Calculated properties

1. MoNTi(110) surface (Imma, no. 74), 5.9 Å thin film: DFT (PBEsol) E_surf 2.88 J m⁻²
2. TiNbCN (P4/mmm), (110) surface, 8.8 Å film: DFT (PBEsol) DOS near E_F (about ±0.2 eV) 0.409 states/eV per atom
3. ordered Hg0.5Zn0.5F2(100) surface (Cmmm, no. 65), 14.0 Å thin film: PBEsol+D3(BJ) E_surf 0.65 J m⁻²
4. Br4CrCu (P2/m, no. 10), Te substitutional on Br (next to 1 Cr and 2 Cu), 1/16 substitution: rVV10 ΔE_sub 1.37 eV
5. TiSi2, (001) film, about 7 Å thick: DFT (PBE) a 3.547 Å, cell length b 13.56 Å, nearest-neighbor distance averaged over all atoms 2.466 Å, thickness t measured between outermost atomic centres 5.576 Å
6. C3NbTa2 (C2/m, no. 12): DFT-LDA DOS near E_F (about ±0.4 eV) 0.324 states/eV per atom
7. CaCdF4 (Pmmn), (100) surface, 3.9 Å film: PBE0@PBE electron affinity 2.62 eV
8. InAl4P3As2 (Imm2): DFT (PBEsol) (remark: doubtful) average high-frequency dielectric constant 9.418, long-wavelength refractive index n_∞ averaged over polarisation directions 3.069
9. AlBiO6Ti2 (R3, no. 146): SevenNet-0 (machine-learned potential) cell volume per atom 11.3 Å^3/atom
10. HfO8SnZr2 (I-4, no. 82): PW91 (remark: doubtful: it includes the strain energy of another functional's geometry) mixing energy relative to HfZrO4 and ZrSnO4 in the I41/a structure -0.354 meV atom⁻¹
11. Mn2O7V2(110) surface (C2/m, no. 12), 10.0 Å thin film: DFT (PBEsol) magnetization M 0.91 μB/atom
12. FeCoNi (Imm2): DFT-LDA a 2.406 Å, cell length b 3.481 Å, length of lattice vector c 7.349 Å, ρ 9.362 g/cm3, nearest-neighbor distance averaged over all atoms 2.406 Å, minimum interatomic distance 2.406 Å
13. Hf5N7Zr2 (C2/m, no. 12): MACE-MPA-0 (machine-learned potential) E_f -1.80 eV atom⁻¹
14. ordered WSSe0.5Te0.5 (P3m1, no. 156), neutral interstitial S, 24-atom simulation cell, with respect to the elemental phases: rev-vdW-DF2 (remark: doubtful: the cells may differ in a second way, such as a distortion that only some of them made, so their differences needn't come from the stated change) formation enthalpy 0.87 eV
15. NiPtV(010) surface (Imm2, no. 44), 5.5 Å thin film: MACE-MPA-0 (machine-learned potential) E_surf 2.52 J m⁻²
16. AlN (F-43m), (110) surface, 6.2 Å film: CHGNet 0.3.0 (machine-learned potential) E_surf 1.66 J m⁻²